First-principles data

We ran r2SCAN + Boltzmann transport with electron-phonon scattering on B20 rhodium germanide (remark: this method missed its lab check) and found that its phonon-limited electrical resistivity at 295 K is 55.7 uOhm cm and its electron mean free path λ at 295 K, from the ρλ product and the phonon-limited resistivity is 10.9 nm. When an isolated neutral Cu–Sr atom pair (putative electronic ground state) is calculated with scalar-relativistic r2SCAN, the splitting between the two lowest-energy electron configurations found (R = 0.4 Å) is 0.15 eV, the splitting between the two lowest-energy electron configurations found (R = 0.45 Å) is 0.80 eV, the splitting between the two lowest-energy electron configurations found (R = 0.5 Å) is 0.96 eV, the splitting between the two lowest-energy electron configurations found (R = 0.6 Å) is 0.10 eV, the splitting between the two lowest-energy electron configurations found (R = 0.7 Å) is 0.44 eV and the splitting between the two lowest-energy electron configurations found (R = 0.8 Å) is 0.51 eV. When the gas-phase dissociative ionization e⁻ + SiCl2(OiPr) → SiCl(OiPr)⁺ + Cl + 2 e⁻ is calculated with PBE0-D3(BJ)//ωB97X-D3(BJ) (remark: not checked against measurements), the 0 K thermochemical limit for the reaction is 11.58 eV. We ran LAK with a full core hole on r2SCAN geometries on an O atom (neighbours Ga at 1.88 Å (which has 4 O), Ga at 2.03 Å (5 O), In at 2.22 Å (5 O), In at 2.27 Å (5 O)) in low-density non-crystalline InGaZnO4 (mass density 4.75 g/cm³) (sample 3, generated by quenching, no defect introduced, smeared by 1 eV, energy axis anchored to the peak position measured for ZnO) (remark: such values missed their lab check; a learned potential made the glass) and found that its O K-edge XANES peak energy (peak 5 of 5) is 544.0 eV. When F_Cu in CuAl2(001) (θ phase, Al-terminated, site depth 3.5 Å) (fluorine relaxes away from the ideal site) is calculated with BEEF-vdW on rescaled rev-vdW-DF2 geometries (remark: the same calculation in rev-vdW-DF2 missed its lab check on pure metals), the reaction energy for substituting F for Cu, consuming HF(g) and yielding ½ H2(g) and Cu(s) is 0.83 eV. When an unsupported (001) nanosheet comprising 6 cationic layers of t-Hf0.5Zr0.5O2 (P42/nmc) (indices for lattice parameters 3.6, 3.6 and 5.2 Å, cation planes alternately Hf and Zr, 1×2 slab, pristine surfaces) is calculated with HSE06 on r2SCAN+rVV10 geometries (remark: this method missed its lab check; it may have no barrier to the lower form; only metastable; the k-mesh can miss a band edge), the mean bulk-based ionization potential (IP) of the top and bottom surfaces is 8.94 eV. When MoCl4 + CH3 → MoCl3 + CH3Cl (abstraction, gas phase) is calculated with r2SCAN-D4//ωB97X-D3(BJ) (remark: the same calculation in ωB97M-V missed its lab check on activation energies), the enthalpy of activation at 298 K relative to the separated reactants on the quartet path is 22.3 kJ mol⁻¹. When an N atom (in a molecule with no bond to the surface; bonded to 2 C and Si; accepting an H bond from O) of intact adsorbed SiH2(NEt2)2 on a-SiO2 with OH coverage of 4.1 nm⁻² (areal coverage of 0.69 per square nanometer) is calculated with r2SCAN ΔSCF on r2SCAN+rVV10 geometries (remark: its lab check passed, but had no case like this; one small patch, and a learned potential made the glass; the surface is metastable, as it has a lower form), the N 1s XPS peak position on a binding-energy scale zeroed at the adsorbate-free surface's vacuum level and calibrated with one measured line is 403.89 eV. We ran r²SCAN on F on O's site in amorphous In-Ga-Zn oxide (In:Ga:Zn = 1:1:2) (at an O site originally bonded to In at 2.04 Å, Zn at 2.07 Å, Zn at 2.10 Å, In at 2.17 Å) (remark: a learned potential made the glass; not checked against measurements; one site in one model; in a larger cell the conduction band may take its electrons) and found that its (+/−) level's depth below the conduction band minimum is -0.38 eV. We ran r²SCAN on tetragonal P42/nmc HfO2 with Al substituting 6.25% of the cation sites and charge-compensating vacancies on 1.56% of the O sites (in-plane lattice fixed to the polar phase's (001) plane at +2% biaxial strain, most stable orientation of this phase, one Hf30Al2O63 special quasirandom structure) (remark: not checked against measurements; the tetragonal cell is distorted, and is tetragonal only on average) and found that its ε∞ (mean) is 4.55. We ran HSE06 on r2SCAN geometries on a Zn atom (neighbours O at 1.87, 1.96 and 1.98 Å; nearest metal Zn at 2.86 Å; 1.7 Å from the defect) with the most spin in its sphere at an O vacancy (charge +1; the missing O was bonded to 1 Ga and 3 Zn; nearest metals Zn at 1.7 Å, Zn at 1.9 Å, Zn at 2.2 Å, Zn at 2.9 Å and Ga at 2.9 Å) in amorphous mixed oxide of indium, gallium and zinc in the atomic proportions 1:3:6 (remark: a learned potential made the glass; this form is never the stable one in HSE06) and found that its local s spin magnetization inside the PAW sphere is 0.040 electrons, its p contribution to the atom's net spin in its projector augmented-wave (PAW) sphere is 0.044 electrons and its l = 2 spin population in the atom's PAW augmentation sphere is 0.007 electrons. When gaseous ZrCl(OMe) (name: chloro(methoxo)zirconium) is calculated with CCSD(T)//ωB97X-D3(BJ) (remark: not checked against measurements), the vertical detachment energy of the anion is 1.20 eV. When Cr(CO)6 on a distorted clean cubic TaN(100) surface (0.65 intact molecules per nm²) is calculated with r2SCAN+rVV10 (remark: the thin slab distorts; the surface is metastable, as it has a lower form; at best metastable, as a reacted form is lower in r2SCAN+rVV10), the shortest bond from adsorbate C to surface Ta is 2.11 Å, the shortest bond from adsorbate O to surface Ta is 2.01 Å, the shortest bond from adsorbate C to surface N is 1.47 Å, the maximum adsorption-induced C–O bond length change is 0.198 Å and the maximum adsorption-induced Cr–C bond length change is 0.159 Å. We ran HISS on vacant O site near the boundary between non-crystalline SiO2 and non-crystalline InGaZnO4 (model 2) (1.2 Å into the amorphous InGaZnO4 from interface 1, total charge 0, reaction: the O vacancy + H2 → 2 H on its cations) (remark: one path at one site in one model; an end point may not be fully relaxed; not checked against measurements) and found that its barrier for the forward reaction is 1.21 eV. When the gas-phase reaction CH3C(O)CHCCH2 → CH2CCHCO + CH3 is calculated with ωB97M(2)//PBE0-D3(BJ) (remark: not checked against measurements), the heat of reaction, ΔH, at 298 K is 363.0 kJ mol⁻¹. When Al-doped polar orthorhombic Hf0.5Zr0.5O2 (Pca2₁) with Al on 12.5% of cation sites and charge-compensating vacancies on 3.12% of O sites (zero pressure, one Hf14Zr14Al4O62 SQS) is calculated with r2SCAN+rVV10 (remark: not checked against measurements; the polar phase is strongly distorted; a more distorted form of the stress-free polar phase is lower), the a is 5.228 Å, the unit-cell dimension along the b axis is 4.997 Å and the lattice constant c is 5.033 Å. When the deprotonation of [Ge(H2PO4)(OH)3(H2O)] in water to give [Ge(HPO4)(OH)3]⁻, H2O and H⁺ (ligand, in any protonation state: phosphate) is calculated with ωB97M-V/C-PCM//B3LYP-D4 with no outer waters and a literature proton hydration energy (remark: the same calculation in ωB97M-V/SMD missed its lab check), the dissociation constant (pKa, 25 °C) is -1.6. We ran ωB97X-D3(BJ) on the transition state for the gas-phase reaction of Si(CH3)3(OCH3) with Si(OH)(CH3)(OSiH3)2 to give Si(CH3)(OSiH3)2(OSi(CH3)3) and CH3OH (singlet path; second reactant: a molecular model of a silanol beside a methyl; surface modeled: a low-k organosilicate) and found that its r(H–O) for the bond being formed is 1.05 Å and its Mayer bond order between the bond-forming H and O atoms is 0.72. We ran GGA-PBEsol on fcc scandium dihydride (r2SCAN-relaxed structure) and found that its areal ballistic conductance for transport normal to the (001) plane is 0.546 ×10¹⁵ S/m², its areal ballistic conductance for transport normal to the (110) plane is 0.590 ×10¹⁵ S/m² and its areal ballistic conductance for transport normal to the (111) plane is 0.624 ×10¹⁵ S/m². We ran ωB97M-V//ωB97X-D3(BJ) on the gas-phase dissociation GeH2(OMe)2⁻ → GeH2(OMe)⁻ + OCH3 (remark: not checked against measurements; the ion is at best metastable) and found that its dissociation energy D_0 is 1.55 eV. When the reaction Ru(tmm)(CO)3 → Ru(tmm)(CO)2* + CO* (Ru(tmm)(CO)3 = tricarbonyl(trimethylenemethane)ruthenium) at a full inhibitor layer of acetylacetone (enol) (bound by Hacac → C5H7O2* + ½ H2; 3.3 per nm²) on bare Mo(110) (1.54 nm² cell, gas at 10 Pa) is calculated with transition-state theory on rev-vdW-DF2//r2SCAN+rVV10 (remark: not checked against measurements; a higher saddle may lie on the way; an unconfirmed saddle; with estimated vibrations), the log₁₀ of the net reaction rate per surface site (s⁻¹) at 150 °C, side reactions ignored is -31.6, the log₁₀ of the net reaction rate per surface site (s⁻¹) at 250 °C, side reactions ignored is -26.1 and the log₁₀ of the net reaction rate per surface site (s⁻¹) at 350 °C, side reactions ignored is -22.3. When CaPdIn (Pnma) (r2SCAN structure, axes b < a < c) is calculated with HSE06 + Boltzmann transport with a constant mean free path (remark: the same calculation in r2SCAN missed its lab check; so anisotropic that a polycrystal's value can lie far from the mean), the apparent carrier concentration from the magnitude of the mean Hall coefficient at 295 K is 2.69 ×10²² cm⁻³ and the Hall mobility per nm of mean free path at 295 K is 1.39 cm2/V·s. When a C atom (bonded to 3 H and O) of intact adsorbed MeOH on bare RuAl(110) (coverage 1.00 per nm²) is calculated with r2SCAN on r2SCAN+rVV10 geometries, the ground-state q_Bader(C) is 0.43 e, the atoms-in-molecules (AIM) charge on C with the core vacancy present and its charge counted is -0.65 e and the increase in the adsorbate's Bader electron population with the core hole (an overestimate of the charge transfer) is 0.41. We ran r2SCAN+rVV10 on (0001)-oriented wurtzite Al0.67Sc0.33N between short-circuited titanium-terminated TiN(111) electrodes (8 cation planes thick, ordered alloy with zigzag chains of the rarer cation, at +1% biaxial strain, rock-salt TiN strained to fit the film, abrupt single-domain model, at the interface that the polarization points toward) (remark: not checked against measurements) and found that its surface density of contacts between the film's Sc and the electrode's Ti is 24.8 per nm², its min. contact length (film Sc to electrode Ti) is 2.78 Å, its mean interfacial bond length between film Sc and electrode Ti is 3.70 Å, its surface density of contacts between the film's Al and the electrode's Ti is 21.3 per nm², its min. contact length (film Al to electrode Ti) is 3.00 Å and its mean interfacial bond length between film Al and electrode Ti is 3.02 Å. When single-layer GaSe stacked on polar single-layer Ga2Se3 with the α-In2Se3 structure (1×1 on 1×1, polar layer lattice-matched by strain and polarized toward GaSe, contact on its tetrahedral side) is calculated with rev-vdW-DF2 (remark: not checked against measurements), the absolute VBM position (referenced to the vacuum above) is -5.025 eV and the E_CBM w.r.t. the vacuum above the top surface is -4.303 eV. We ran r2SCAN+rVV10//rev-vdW-DF2 on cyclo-C(CHCH2)CCCHCH_ads at the Ru(10-15) surface (remark: the same calculation in rev-vdW-DF2 missed its lab check) and found that its energy of formation from CH4(g) and H2(g) is 6.49 eV. We ran ωB97M-V//r2SCAN+rVV10 on (1-ethyl-1,4-cyclohexadiene)(ethylbenzene)ruthenium adsorbed on β-Si3N4(0001) with surface group densities of 6.0 nm⁻² (OH) and 6.0 nm⁻² (NH) (cell footprint 1.50 nm²) (remark: not checked against measurements; the slab has a lower form) and found that its E_ads of the molecule (negative = bound) is -1.02 eV. When the oxygen-platinum pair (O_i–Pt_Si) in diamond cubic silicon (charge +1, Cs symmetry, local vibrational mode: the highest of 2, an asymmetric Si-O-Si stretch) is calculated with RPBE at r2SCAN's lattice, the harmonic vibrational frequency (64-site supercell, single k-point) is 1075 1/cm. We ran r²SCAN on Zr on Al's site next to interstitial H in α-Al2O3 (R-3c) (charge -1, C3 symmetry, atom: the defect's H, with 1 Al, 1 Zr and 2 O as neighbours) and found that its largest wavenumber from the one-atom partial Hessian (rest of the lattice frozen) is 2304 1/cm, its ν̃_E (intermediate-stiffness axis, all other atoms fixed) is 1168 1/cm and its Einstein wavenumber along the softest principal axis (all other atoms fixed) is 1157 1/cm. When MoAl5 (No. 167) (Mo excess of 0.2 at.%) is calculated with PBEsol + transition-state theory with r2SCAN vibrations (remark: the same calculation in r2SCAN missed its lab check on diffusion in compounds; a lower path may exist), the diffusion activation energy Q of Mo in the c direction at 300 °C (net atomic transport, not tracer) is 2.65 eV, the log10 of the mass-transport (non-tracer) diffusion coefficient of Mo along the c axis in cm²/s at 100 °C is -39.3, the log10 of the mass-transport (non-tracer) diffusion coefficient of Mo along the c axis in cm²/s at 300 °C is -26.8 and the log10 of the mass-transport (non-tracer) diffusion coefficient of Mo along the c axis in cm²/s at 400 °C is -23.3. When cyclo[CH2CH2CH2CH2CH2CH]* → cyclo[CH2CH2CH2CH2CHCH]* + H* on Co(0001) is calculated with harmonic transition-state theory on optB88-vdW//rev-vdW-DF2 (remark: the same calculation in rev-vdW-DF2 missed its lab check on barriers), the log10 of the forward rate constant in s⁻¹ at 200 °C is 9.8, the log10 of the forward rate constant in s⁻¹ at 300 °C is 10.4, the log10 of the forward rate constant in s⁻¹ at 400 °C is 10.8 and the log10 of the reverse reaction rate per site in s⁻¹ at unit coverages and 300 °C is 6.8. When HfCl4 adsorbed on a full inhibitor layer of butylphosphonic acid (bound by BuPO3H2 → PC4H10O3* + ½ H2; 5.4 per nm²), less one molecule per cell, on bare W(110) slab (cell footprint 1.48 nm²) is calculated with transition-state theory on rev-vdW-DF2//r2SCAN+rVV10 (remark: not checked against measurements; the adsorbed precursor has a lower state, perhaps behind a barrier; the reference layer relaxed to a lower form; with estimated vibrations), the base-10 logarithm of the rate constant for desorption of the intact molecule in s⁻¹ at 150 °C is 12.7.